Relaxed structures from a DFT study of Cu on La's site in La2O3 (P-3m1)

They can include metastable forms and reference structures, such as a clean host or a free molecule. Learned potentials proposed many of the starting structures, and made any amorphous part.

A periodic cell (CuLa47O72, charge -2), relaxed in HSE06:
120
Lattice="0 13.6321 0 11.8057 -6.816 0 0 -6.816 -12.254" pbc="T T T"
O 9.878 -10.239 -12.241
O 7.882 -6.815 -12.228
O 9.832 -3.433 -12.25
O 1.967 -3.024 -12.179
O 11.541 -0.163 -12.154
O 7.808 -0.039 -12.213
O 3.919 0.051 -12.248
O 4.18 -6.96 -12.131
La 11.799 -11.324 -10.809
La 9.815 -7.963 -10.762
La 3.942 -4.524 -10.793
La 5.922 -1.14 -10.754
La 1.966 5.742 -10.835
La 5.877 -7.949 -10.739
La 7.88 -4.575 -10.733
La 11.797 -4.537 -10.719
La 1.975 -1.104 -10.727
La 9.856 -1.135 -10.745
La 7.867 2.244 -10.742
La 3.932 2.271 -10.714
O 1.962 -5.614 -10.185
O 7.865 -9.135 -10.11
O 11.786 -9.052 -10.079
O 5.904 -5.655 -10.059
O 9.851 -5.687 -10.067
O 3.959 -2.256 -10.066
O 7.861 -2.325 -10.099
O 5.886 1.132 -10.068
O 1.961 1.211 -10.076
O 9.838 1.165 -10.074
O 0.037 4.529 -10.069
O 3.894 4.519 -10.075
O 9.762 -7.983 -8.368
O 0.001 -4.523 -8.353
O 5.971 -1.161 -8.351
O 1.968 5.794 -8.419
O 5.895 -7.95 -8.289
O 7.872 -4.563 -8.28
O 3.933 -4.537 -8.325
O 9.838 -1.125 -8.28
O 7.871 2.256 -8.288
O 1.978 -1.084 -8.226
O -0.001 2.273 -8.222
O 3.923 2.258 -8.22
La 11.77 -9.047 -7.666
La 5.89 -5.677 -7.651
La 7.898 -2.298 -7.66
La 3.976 -2.245 -7.657
La 9.863 1.152 -7.662
La 7.841 4.525 -7.667
La 0.062 4.59 -7.664
La 3.869 4.579 -7.671
La 1.955 8.006 -7.7
La 9.84 -5.733 -7.629
La 5.903 1.09 -7.635
La 1.95 1.167 -7.55
O 11.529 -6.994 -6.254
O 1.979 3.765 -6.286
O 4.22 -0.157 -6.197
O 0.032 6.89 -6.17
O 7.85 -6.858 -6.118
O 1.971 -3.374 -6.109
O 5.91 -3.416 -6.123
O 9.816 -3.411 -6.064
O 7.872 -0.015 -6.083
O 5.902 3.377 -6.069
O 9.84 3.407 -6.126
O 3.922 6.84 -6.124
O 1.949 1.17 -4.96
La 1.983 -1.155 -4.655
La 1.983 5.735 -4.653
La 9.819 -7.976 -4.639
La 7.876 -4.56 -4.6
La 3.943 -4.532 -4.612
La 11.742 -4.492 -4.602
La 5.921 -1.145 -4.619
La 9.831 -1.132 -4.604
La 3.981 2.285 -4.645
La 7.866 2.254 -4.601
La 5.894 5.662 -4.6
La 0.007 9.121 -4.612
O 9.825 -5.713 -3.989
O 3.931 -2.271 -3.95
O 9.853 1.143 -3.953
O 3.924 4.518 -3.961
O 0.018 4.599 -4.008
O 5.902 7.938 -3.95
O 1.968 8.014 -3.96
O 0.03 11.397 -3.957
O 7.901 -2.301 -3.935
O 5.904 1.137 -3.934
O 7.837 4.515 -3.944
O 11.716 -4.472 -2.291
O 7.891 -4.573 -2.152
O 5.947 -1.159 -2.177
O 9.855 -1.136 -2.156
O 1.983 -0.986 -2.222
O 3.826 2.203 -2.211
O 7.864 2.255 -2.156
O 1.981 5.737 -2.228
O 5.871 5.655 -2.156
O 9.81 5.656 -2.199
O 0.001 9.143 -2.185
O 3.947 9.103 -2.182
Cu 2.742 0.701 -2.078
La 0.064 4.512 -1.55
La 9.929 -5.693 -1.545
La 7.898 -2.298 -1.518
La 3.948 -2.248 -1.518
La 5.881 1.106 -1.511
La 9.872 1.154 -1.511
La 3.852 4.496 -1.525
La 7.859 4.532 -1.52
La 5.893 7.94 -1.51
La 1.962 7.988 -1.522
La 0.028 11.449 -1.528
O 1.982 10.324 -0.084
O 5.828 3.349 -0.031
O 0.011 6.922 -0.012
O 5.891 10.191 -0.016

A periodic cell (CuLa47O72), relaxed in HSE06:
120
Lattice="0 13.6321 0 11.8057 -6.816 0 0 -6.816 -12.254" pbc="T T T"
O 5.916 -10.229 -12.25
O 7.916 -6.848 -12.234
O 5.931 -3.39 -12.178
O 9.808 -3.361 -12.248
O 7.871 -0.024 -12.248
O 3.975 0.053 -12.22
O 4.204 -7.052 -12.122
O 1.937 -3.082 -12.114
La 0.104 -4.474 -10.847
La 3.954 -4.528 -10.796
La 0.005 2.315 -10.755
La 2.099 5.697 -10.82
La 5.927 -7.964 -10.722
La 9.84 -7.925 -10.736
La 7.846 -4.54 -10.728
La 9.75 -1.181 -10.733
La 1.967 -1.115 -10.735
La 5.878 -1.126 -10.718
La 3.975 2.266 -10.727
La 7.91 2.263 -10.747
O 9.938 1.109 -10.217
O 0.022 4.644 -10.206
O 7.934 -9.127 -10.063
O 11.776 -9.08 -10.07
O 2.003 -5.685 -10.148
O 5.908 -5.659 -10.058
O 9.845 -5.648 -10.094
O 3.956 -2.274 -10.054
O 5.944 1.147 -10.055
O 1.964 1.213 -10.103
O 7.843 -2.263 -10.033
O 3.956 4.511 -10.023
O 0.043 -4.543 -8.36
O 11.793 -4.481 -8.351
O 5.928 -7.955 -8.251
O 9.85 -7.914 -8.276
O 3.927 -4.542 -8.328
O 7.866 -4.531 -8.271
O 1.957 -1.121 -8.286
O 9.827 -1.144 -8.331
O 7.937 2.239 -8.324
O 3.965 2.257 -8.274
O 2.002 5.664 -8.309
O 5.874 -1.111 -8.225
La 11.801 -9.104 -7.669
La 9.844 -5.648 -7.658
La 3.908 -2.289 -7.656
La 9.905 1.136 -7.696
La 1.964 1.168 -7.653
La 0.014 4.583 -7.705
La 1.986 7.937 -7.686
La 5.888 -5.674 -7.645
La 7.853 -2.256 -7.61
La 5.947 1.177 -7.621
La 3.973 4.527 -7.624
La 7.903 4.524 -7.637
O 11.799 -0.01 -6.178
O 5.996 3.39 -6.175
O 9.89 3.392 -6.162
O 7.907 -6.802 -6.073
O 1.955 -3.395 -6.129
O 5.868 -3.417 -6.109
O 9.864 -3.406 -6.119
O 7.894 -0.01 -6.124
O 0.025 0.089 -6.094
O 1.898 3.291 -6.078
O 3.92 6.836 -6.138
O 3.75 0.049 -6.003
La 11.78 -4.521 -4.652
La 1.956 -1.132 -4.654
La 9.822 -7.928 -4.599
La 7.85 -4.565 -4.612
La 3.922 -4.539 -4.606
La 5.889 -1.161 -4.613
La 9.837 -1.143 -4.614
La 7.858 2.246 -4.606
La 11.794 2.284 -4.617
La 1.964 5.69 -4.619
La 5.9 5.665 -4.61
La 3.859 2.207 -4.459
O 7.874 -2.285 -3.981
O 5.889 1.103 -3.994
O 9.844 1.131 -3.956
O 3.913 4.531 -4.019
O 7.877 4.53 -3.963
O 5.883 7.937 -3.961
O 1.95 7.963 -3.965
O 9.832 -5.661 -3.915
O 3.887 -2.256 -3.939
O 0.004 4.531 -3.934
O 11.795 4.548 -3.937
O 1.816 1.071 -3.69
O 7.842 -4.55 -2.176
O 5.92 -1.166 -2.224
O 9.851 -1.146 -2.182
O 7.855 2.244 -2.166
O 4.09 2.349 -2.157
O 11.796 2.274 -2.161
O 1.975 5.713 -2.213
O 5.88 5.666 -2.182
O 9.811 5.681 -2.158
O 3.929 9.107 -2.175
O 1.919 -0.984 -2.127
O 0.097 2.183 -2.107
Cu 1.117 0.663 -2.013
La 9.788 -5.673 -1.511
La 7.883 -2.279 -1.526
La 3.936 -2.218 -1.509
La 5.864 1.098 -1.515
La 9.829 1.107 -1.52
La 0.05 4.541 -1.511
La 3.9 4.51 -1.522
La 7.838 4.52 -1.526
La 11.774 4.525 -1.521
La 5.869 7.946 -1.518
La 1.968 7.969 -1.523
O 0.218 0.14 -0.451
O 9.868 -3.415 -0.075
O 1.994 10.3 -0.062
O 0.002 6.818 -0.025

A periodic cell (CuLa47O72, charge +2, net moment 2 μB), relaxed in HSE06:
120
Lattice="0 13.6321 0 11.8057 -6.816 0 0 -6.816 -12.254" pbc="T T T"
O 9.847 -3.38 -12.252
O 5.932 -10.196 -12.226
O 9.799 -10.193 -12.194
O 7.883 -6.828 -12.231
O 11.802 -6.768 -12.214
O 7.851 -0.04 -12.219
O 1.943 -3.251 -12.147
O 11.657 -0.077 -12.141
La 3.905 -4.564 -10.792
La 1.949 5.67 -10.758
La 11.763 -11.336 -10.723
La 6.033 -8.02 -10.711
La 9.881 -7.927 -10.715
La 7.84 -4.575 -10.743
La 11.773 -4.502 -10.735
La 9.705 -1.189 -10.699
La 5.858 -1.129 -10.746
La 1.963 -0.994 -10.701
La 3.961 2.314 -10.739
La 7.891 2.266 -10.73
O 5.835 -5.735 -10.186
O 3.958 4.628 -10.168
O 1.934 -5.694 -10.12
O 9.822 -5.648 -10.066
O 0.046 -2.269 -10.093
O 3.872 -2.308 -10.148
O 7.806 -2.306 -10.071
O 11.772 -2.207 -10.102
O 5.898 1.146 -10.098
O 9.854 1.109 -10.096
O 1.972 1.214 -10.09
O 7.938 -9.089 -10.027
O 3.918 -4.57 -8.356
O 11.8 -11.352 -8.316
O 5.953 -7.976 -8.305
O 7.812 -4.576 -8.325
O 11.788 -4.501 -8.293
O 1.98 -1.077 -8.303
O 5.839 -1.128 -8.314
O 9.771 -1.147 -8.295
O 3.956 2.326 -8.327
O 7.886 2.268 -8.288
O 1.963 5.637 -8.299
O 9.908 -7.911 -8.243
La 5.864 -5.7 -7.663
La 3.909 -2.312 -7.678
La 5.906 1.144 -7.656
La 3.969 4.575 -7.663
La 1.957 7.921 -7.669
La 9.81 -5.614 -7.625
La 0.044 -2.282 -7.646
La 7.804 -2.297 -7.615
La 11.744 -2.244 -7.638
La 9.842 1.128 -7.639
La 1.969 1.2 -7.614
La 7.939 4.548 -7.605
O 1.99 -3.387 -6.164
O 5.843 -3.415 -6.153
O 9.711 -3.38 -6.191
O 11.792 -0.013 -6.183
O 3.954 6.785 -6.175
O 7.885 -6.812 -6.107
O 7.805 0.003 -6.101
O 5.905 3.398 -6.09
O 9.877 3.418 -6.127
O 0.199 0.08 -5.971
O 3.9 0.081 -6.05
O 2.037 3.27 -5.999
La 9.871 -7.944 -4.593
La 3.942 -4.539 -4.609
La 7.873 -4.547 -4.617
La 9.809 -1.154 -4.624
La 1.987 -1.119 -4.63
La 5.887 -1.108 -4.58
La 3.968 2.287 -4.626
La 7.876 2.27 -4.604
La 1.98 5.652 -4.598
La 5.935 5.681 -4.616
La 0.003 9.077 -4.624
La 0.117 2.206 -4.414
O 9.858 -5.667 -3.961
O 7.839 -2.271 -3.953
O 11.8 -2.285 -3.983
O 9.848 1.126 -3.977
O 7.905 4.552 -3.957
O 1.974 7.93 -3.975
O 5.896 7.952 -3.958
O 3.92 -2.275 -3.902
O 5.906 1.161 -3.878
O 3.964 4.537 -3.913
O 0.054 11.352 -3.934
O 2.138 1.063 -3.638
O 7.86 -4.548 -2.17
O 9.825 -1.13 -2.188
O 7.901 2.277 -2.162
O 1.97 5.662 -2.169
O 5.915 5.682 -2.172
O 9.874 5.687 -2.174
O 0.006 9.086 -2.185
O 3.935 9.076 -2.152
O 11.703 -4.479 -2.069
O 5.9 -1.128 -2.125
O 1.977 -0.967 -2.048
Cu 2.808 0.666 -1.951
O 3.808 2.201 -2.023
La 9.815 -5.648 -1.539
La 3.952 -2.3 -1.501
La 7.87 -2.274 -1.516
La 11.758 -2.264 -1.545
La 9.852 1.135 -1.528
La 5.954 1.15 -1.491
La 3.968 4.566 -1.532
La 7.893 4.551 -1.519
La 1.968 7.938 -1.528
La 5.906 7.942 -1.522
La 0.012 11.331 -1.543
O 3.702 0.139 -0.383
O 5.888 3.399 -0.05
O 3.919 6.801 -0.002
O 1.946 10.285 -0.037

A periodic cell (CuLa47O72, charge +1, net moment 1 μB), relaxed in HSE06:
120
Lattice="0 13.6321 0 11.8057 -6.816 0 0 -6.816 -12.254" pbc="T T T"
O 5.934 -10.186 -12.227
O 9.79 -10.21 -12.185
O 7.869 -6.834 -12.243
O 11.792 -6.773 -12.212
O 9.826 -3.42 -12.237
O 1.914 -3.265 -12.161
O 7.811 -0.035 -12.227
O 11.529 -0.169 -12.065
La 11.736 -11.44 -10.776
La 3.902 -4.56 -10.794
La 1.842 5.693 -10.802
La 6.015 -8.007 -10.716
La 9.89 -7.959 -10.723
La 7.859 -4.558 -10.737
La 11.763 -4.531 -10.724
La 9.798 -1.151 -10.706
La 5.89 -1.124 -10.737
La 1.976 -1.014 -10.712
La 3.943 2.341 -10.745
La 7.873 2.272 -10.718
O 5.837 -5.72 -10.188
O 3.927 4.653 -10.192
O 1.944 -5.691 -10.129
O 9.817 -5.68 -10.057
O 0.063 -2.31 -10.133
O 3.896 -2.307 -10.142
O 7.796 -2.315 -10.052
O 1.977 1.199 -10.102
O 5.877 1.158 -10.091
O 7.921 -9.082 -10.026
O 11.775 -2.296 -10.02
O 9.79 1.14 -10.026
O 3.919 -4.566 -8.361
O 11.795 -11.382 -8.333
O 5.937 -7.968 -8.31
O 9.916 -7.944 -8.257
O 7.826 -4.582 -8.313
O 11.788 -4.549 -8.273
O 1.984 -1.094 -8.32
O 5.852 -1.117 -8.296
O 3.941 2.346 -8.342
O 7.854 2.286 -8.253
O 1.935 5.655 -8.297
O 9.797 -1.142 -8.231
La 5.866 -5.688 -7.665
La 0.055 -2.317 -7.678
La 3.922 -2.313 -7.68
La 5.881 1.158 -7.652
La 3.935 4.594 -7.69
La 1.948 7.926 -7.671
La 9.815 -5.647 -7.62
La 7.818 -2.299 -7.632
La 11.757 -2.281 -7.614
La 9.83 1.14 -7.621
La 1.972 1.181 -7.619
La 7.925 4.558 -7.607
O 1.98 -3.387 -6.176
O 5.837 -3.422 -6.175
O 9.743 -3.425 -6.159
O 3.947 6.801 -6.17
O 7.888 -6.831 -6.128
O 7.798 0.016 -6.067
O 3.896 0.103 -6.076
O 5.872 3.406 -6.079
O 9.891 3.416 -6.121
O 0.019 6.836 -6.132
O 0.208 0.068 -5.987
O 2.032 3.289 -6.026
La 9.872 -7.969 -4.601
La 7.907 -4.56 -4.601
La 3.958 -4.537 -4.607
La 1.985 -1.115 -4.634
La 5.903 -1.104 -4.586
La 9.814 -1.138 -4.624
La 3.956 2.309 -4.629
La 7.866 2.264 -4.604
La 1.969 5.685 -4.6
La 5.927 5.677 -4.625
La 0.007 9.095 -4.601
La 0.092 2.22 -4.438
O 9.872 -5.703 -3.969
O 7.848 -2.28 -3.96
O 11.802 -2.262 -4.001
O 9.847 1.137 -3.971
O 7.887 4.541 -3.972
O 1.985 7.957 -3.955
O 5.912 7.954 -3.964
O 3.937 -2.274 -3.926
O 5.888 1.166 -3.879
O 3.952 4.553 -3.912
O 0.063 11.375 -3.923
O 2.129 1.077 -3.652
O 7.892 -4.563 -2.164
O 9.824 -1.124 -2.191
O 7.894 2.275 -2.171
O 1.962 5.682 -2.169
O 5.914 5.684 -2.187
O 9.844 5.658 -2.201
O 0.004 9.111 -2.165
O 11.678 -4.441 -2.123
O 5.914 -1.13 -2.14
O 2.019 -0.976 -2.095
O 3.952 9.084 -2.147
Cu 2.812 0.674 -1.97
O 3.794 2.222 -2.021
La 11.761 -2.259 -1.553
La 9.884 -5.7 -1.505
La 3.962 -2.291 -1.51
La 7.882 -2.288 -1.518
La 5.952 1.152 -1.49
La 9.857 1.153 -1.52
La 7.881 4.546 -1.515
La 3.966 4.591 -1.531
La 5.933 7.94 -1.52
La 1.967 7.966 -1.522
La 0.011 11.414 -1.502
O 3.716 0.146 -0.409
O 5.894 3.408 -0.07
O 3.917 6.783 -0.023
O 1.942 10.296 -0.04

A periodic cell (CuLa47O72), relaxed in HSE06:
120
Lattice="0 13.6321 0 11.8057 -6.816 0 0 -6.816 -12.254" pbc="T T T"
O 5.934 -10.179 -12.243
O 9.811 -10.208 -12.173
O 7.871 -6.842 -12.242
O 11.767 -6.765 -12.216
O 9.827 -3.415 -12.245
O 7.826 -0.035 -12.229
O 1.999 -3.083 -12.11
O 11.538 -0.237 -12.117
La 11.788 -11.346 -10.791
La 3.833 -4.477 -10.842
La 3.932 2.313 -10.751
La 1.837 5.695 -10.816
La 5.992 -7.999 -10.729
La 9.863 -7.944 -10.713
La 7.832 -4.555 -10.743
La 11.767 -4.551 -10.723
La 9.815 -1.15 -10.718
La 1.969 -1.118 -10.73
La 5.902 -1.111 -10.731
La 7.896 2.274 -10.724
O 5.804 -5.709 -10.213
O 3.914 4.641 -10.202
O 1.933 -5.687 -10.144
O 9.798 -5.671 -10.05
O 3.966 -2.266 -10.065
O 7.808 -2.313 -10.058
O 1.972 1.211 -10.099
O 5.896 1.166 -10.09
O 9.834 1.155 -10.053
O 7.899 -9.081 -10.028
O 11.786 -9.092 -10.049
O 11.786 -2.307 -10.019
O 3.894 -4.545 -8.355
O 5.915 -7.962 -8.327
O 7.805 -4.579 -8.319
O 11.777 -4.56 -8.27
O 0.009 -4.544 -8.323
O 1.979 -1.123 -8.281
O 5.892 -1.1 -8.272
O 3.949 2.333 -8.347
O 7.876 2.283 -8.266
O 1.934 5.662 -8.304
O 9.868 -7.929 -8.22
O 9.814 -1.141 -8.247
La 5.837 -5.682 -7.691
La 0.028 -2.291 -7.651
La 3.941 -2.29 -7.665
La 5.897 1.166 -7.653
La 3.922 4.581 -7.7
La 1.95 7.935 -7.681
La 9.795 -5.641 -7.617
La 7.839 -2.294 -7.632
La 11.769 -2.291 -7.619
La 9.854 1.14 -7.64
La 1.972 1.166 -7.648
La 7.889 4.558 -7.606
O 5.853 -3.426 -6.158
O 9.746 -3.428 -6.17
O 3.943 6.804 -6.174
O 7.847 -6.828 -6.119
O 1.981 -3.397 -6.125
O 7.834 0.012 -6.068
O 3.911 0.087 -6.09
O 2.039 3.289 -6.074
O 5.878 3.408 -6.114
O 9.873 3.397 -6.104
O 0.016 6.834 -6.134
O 0.186 0.046 -5.998
La 9.853 -7.979 -4.608
La 7.884 -4.572 -4.601
La 3.948 -4.534 -4.612
La 9.842 -1.153 -4.605
La 1.98 -1.134 -4.649
La 5.92 -1.114 -4.594
La 7.892 2.249 -4.608
La 3.962 2.293 -4.648
La 1.973 5.688 -4.615
La 5.905 5.672 -4.609
La 0.014 9.091 -4.602
La 0.077 2.205 -4.454
O 9.853 -5.715 -3.989
O 7.865 -2.288 -3.958
O 9.859 1.118 -3.956
O 0.024 4.529 -4.014
O 7.868 4.53 -3.976
O 5.898 7.945 -3.951
O 1.986 7.961 -3.961
O 3.947 -2.27 -3.933
O 5.91 1.153 -3.91
O 3.932 4.529 -3.929
O 0.049 11.373 -3.934
O 2.12 1.069 -3.685
O 7.887 -4.574 -2.161
O 11.652 -4.469 -2.153
O 9.862 -1.152 -2.178
O 5.93 -1.137 -2.153
O 7.9 2.264 -2.171
O 9.822 5.648 -2.22
O 1.961 5.711 -2.209
O 5.891 5.668 -2.178
O 0.007 9.104 -2.171
O 3.945 9.088 -2.156
O 2.017 -0.986 -2.122
O 3.839 2.181 -2.102
Cu 2.819 0.661 -2.008
La 9.878 -5.72 -1.51
La 3.968 -2.293 -1.517
La 7.903 -2.298 -1.521
La 5.954 1.141 -1.506
La 9.873 1.128 -1.513
La 0.037 4.508 -1.517
La 3.886 4.539 -1.506
La 7.859 4.535 -1.522
La 5.913 7.921 -1.515
La 1.968 7.967 -1.518
La 0.001 11.412 -1.504
O 3.718 0.137 -0.445
O 5.874 3.399 -0.07
O 1.942 10.298 -0.057
O 3.934 6.815 -0.021

A periodic cell (CuLa47O72, charge -1, net moment 1 μB), relaxed in HSE06:
120
Lattice="0 13.6321 0 11.8057 -6.816 0 0 -6.816 -12.254" pbc="T T T"
O 7.866 -0.02 -12.251
O 7.919 -6.851 -12.241
O 5.941 -3.382 -12.178
O 3.966 0.058 -12.232
O 5.941 3.386 -12.232
O 4.2 -7.025 -12.123
O 1.956 -3.093 -12.116
La 0.08 -4.505 -10.85
La 3.954 -4.525 -10.8
La 9.817 -1.148 -10.753
La 0.013 2.294 -10.75
La 2.057 5.708 -10.83
La 5.912 -7.959 -10.723
La 9.835 -7.937 -10.734
La 7.863 -4.53 -10.731
La 1.969 -1.127 -10.734
La 5.905 -1.131 -10.719
La 3.961 2.267 -10.729
La 7.893 2.273 -10.742
O 2.002 -5.674 -10.153
O 9.905 1.133 -10.168
O 0.032 4.602 -10.163
O 11.777 -9.083 -10.074
O 5.917 -5.654 -10.064
O 9.844 -5.658 -10.084
O 3.967 -2.267 -10.055
O 7.882 -2.255 -10.051
O 5.93 1.14 -10.05
O 1.971 1.192 -10.076
O 7.916 -9.116 -10.05
O 3.939 4.515 -10.038
O 0.036 -4.544 -8.361
O 5.911 -7.949 -8.257
O 9.843 -7.927 -8.276
O 3.935 -4.539 -8.335
O 7.872 -4.529 -8.279
O 11.799 -4.505 -8.332
O 1.962 -1.131 -8.284
O 9.853 -1.13 -8.329
O 7.912 2.247 -8.307
O 3.957 2.262 -8.274
O 1.994 5.687 -8.323
O 5.901 -1.125 -8.242
La 11.803 -9.102 -7.667
La 5.895 -5.669 -7.652
La 3.923 -2.278 -7.651
La 9.891 1.145 -7.691
La 0.028 4.567 -7.69
La 1.985 7.955 -7.686
La 9.85 -5.658 -7.65
La 7.888 -2.255 -7.628
La 1.967 1.156 -7.642
La 5.926 1.162 -7.618
La 3.946 4.531 -7.632
La 7.884 4.529 -7.636
O 5.979 3.397 -6.164
O 9.88 3.39 -6.158
O 0.005 6.823 -6.156
O 7.889 -6.806 -6.091
O 1.963 -3.428 -6.147
O 5.878 -3.426 -6.108
O 9.845 -3.39 -6.138
O 3.834 0.013 -6.066
O 7.902 -0.013 -6.122
O 0.002 0.057 -6.123
O 1.913 3.361 -6.13
O 3.917 6.841 -6.132
La 9.824 -7.938 -4.614
La 7.854 -4.561 -4.615
La 3.927 -4.54 -4.61
La 11.799 -4.534 -4.618
La 5.899 -1.163 -4.621
La 1.962 -1.117 -4.62
La 9.842 -1.14 -4.616
La 7.859 2.246 -4.608
La 11.8 2.281 -4.618
La 1.963 5.699 -4.624
La 5.895 5.664 -4.613
La 3.869 2.215 -4.473
O 3.905 -2.259 -3.958
O 7.883 -2.285 -3.978
O 5.896 1.099 -3.992
O 9.842 1.133 -3.956
O 0.009 4.538 -3.952
O 3.91 4.538 -4.011
O 7.868 4.526 -3.972
O 11.797 4.55 -3.961
O 5.888 7.936 -3.961
O 1.959 7.968 -3.959
O 9.833 -5.67 -3.944
O 1.864 1.095 -3.832
O 7.848 -4.55 -2.183
O 5.921 -1.168 -2.22
O 9.858 -1.146 -2.181
O 7.857 2.247 -2.167
O 11.799 2.274 -2.171
O 4.096 2.353 -2.159
O 1.97 5.711 -2.21
O 5.884 5.667 -2.182
O 9.804 5.672 -2.189
O 3.936 9.11 -2.176
O 1.934 -1.072 -2.129
O 0.028 2.234 -2.112
Cu 1.144 0.674 -1.961
La 9.812 -5.685 -1.516
La 7.887 -2.282 -1.523
La 3.919 -2.215 -1.521
La 5.867 1.096 -1.517
La 9.837 1.114 -1.518
La 0.047 4.521 -1.522
La 3.898 4.515 -1.523
La 7.844 4.523 -1.528
La 11.781 4.545 -1.524
La 5.878 7.948 -1.517
La 1.969 7.972 -1.519
O 0.054 0.041 -0.254
O 9.834 -3.398 -0.037
O 9.814 3.44 0.001
O 0.005 6.854 -0.004
O 1.991 10.251 -0.031

A periodic cell (CuLa47O72, charge -1, net moment 1 μB), relaxed in HSE06:
120
Lattice="0 13.6321 0 11.8057 -6.816 0 0 -6.816 -12.254" pbc="T T T"
O 0.016 0.096 -12.251
O 9.878 -10.238 -12.23
O 7.821 -0.026 -12.223
O 2.008 -3.058 -12.145
O 11.578 -0.188 -12.125
La 11.794 -11.323 -10.795
La 5.906 -7.965 -10.766
La 9.833 -7.959 -10.766
La 3.891 -4.468 -10.802
La 5.926 -1.122 -10.756
La 7.881 2.247 -10.751
La 1.889 5.74 -10.827
La 7.866 -4.571 -10.745
La 11.791 -4.551 -10.717
La 1.976 -1.095 -10.724
La 9.849 -1.143 -10.74
La 3.921 2.283 -10.729
O 5.848 -5.685 -10.151
O 1.952 -5.621 -10.164
O 3.898 4.584 -10.159
O 7.837 -9.104 -10.142
O 11.792 -9.052 -10.077
O 9.835 -5.689 -10.076
O 7.854 -2.326 -10.107
O 3.965 -2.233 -10.059
O 5.891 1.153 -10.093
O 9.837 1.159 -10.076
O 0.018 4.512 -10.052
O 1.965 1.212 -10.049
O 9.772 -7.985 -8.37
O 5.898 -7.95 -8.354
O 5.972 -1.139 -8.353
O 1.949 5.773 -8.406
O 11.803 -11.338 -8.341
O 7.84 -4.578 -8.316
O 3.927 -4.524 -8.332
O 9.831 -1.13 -8.278
O 3.929 2.287 -8.263
O 7.882 2.274 -8.306
O 11.799 -4.557 -8.221
O 1.982 -1.078 -8.219
La 11.779 -9.044 -7.663
La 5.87 -5.687 -7.688
La 7.887 -2.306 -7.664
La 3.984 -2.234 -7.655
La 5.909 1.114 -7.652
La 9.859 1.146 -7.662
La 7.838 4.541 -7.67
La 3.87 4.592 -7.7
La 1.951 7.998 -7.699
La 9.826 -5.729 -7.632
La 1.961 1.182 -7.565
La 0.042 4.571 -7.648
O 2.008 3.689 -6.284
O 11.568 -6.97 -6.227
O 4.207 -0.105 -6.191
O 3.944 6.814 -6.156
O 0.026 6.865 -6.165
O 7.844 -6.866 -6.147
O 1.972 -3.378 -6.106
O 5.906 -3.402 -6.135
O 9.784 -3.426 -6.093
O 7.865 0.006 -6.083
O 5.91 3.402 -6.098
O 9.844 3.413 -6.108
O 1.982 1.144 -4.753
La 1.983 -1.164 -4.657
La 3.987 2.286 -4.657
La 1.984 5.707 -4.652
La 9.834 -7.979 -4.633
La 7.877 -4.552 -4.607
La 3.948 -4.54 -4.633
La 11.76 -4.531 -4.583
La 5.925 -1.125 -4.618
La 9.838 -1.135 -4.61
La 7.892 2.267 -4.618
La 5.901 5.662 -4.609
La 0.018 9.111 -4.619
O 9.821 -5.713 -3.98
O 9.863 1.133 -3.96
O 0.019 4.568 -4.016
O 5.908 7.939 -3.963
O 1.979 7.985 -3.981
O 3.934 -2.272 -3.943
O 7.892 -2.287 -3.936
O 5.914 1.159 -3.919
O 3.932 4.5 -3.943
O 7.847 4.528 -3.947
O 0.051 11.395 -3.935
O 11.737 -4.499 -2.262
O 7.893 -4.565 -2.152
O 5.929 -1.139 -2.157
O 9.869 -1.145 -2.158
O 2.016 -0.957 -2.162
O 3.81 2.157 -2.159
O 7.904 2.274 -2.171
O 1.976 5.711 -2.228
O 5.876 5.663 -2.161
O 9.827 5.658 -2.192
O 0.013 9.126 -2.198
O 3.949 9.075 -2.205
Cu 2.845 0.637 -1.679
La 0.063 4.492 -1.553
La 9.921 -5.696 -1.541
La 3.968 -2.323 -1.529
La 7.899 -2.289 -1.528
La 5.962 1.142 -1.52
La 9.891 1.149 -1.521
La 3.87 4.503 -1.521
La 7.868 4.547 -1.523
La 5.906 7.932 -1.523
La 1.966 7.965 -1.531
La 0.024 11.423 -1.516
O 3.902 0.025 -0.156
O 5.846 3.373 -0.059
O 1.976 10.278 -0.088
O 5.865 -3.405 -0.045
O 7.86 0.013 -0.007
O 9.856 3.385 -0.004
O 3.905 6.866 -0.001
